Simulation summary

r2SCAN with semicore states gives an O atom (bonded to 2 In and 1 Ga at 1.82 to 2.18 Å) in amorphous InGaZnO4 of low density (4.75 g/cm³) (defect-free, quenched sample 7) (remark: such values missed their lab check; a learned potential made the glass) a C_Q(¹⁷O) of 4.38 MHz.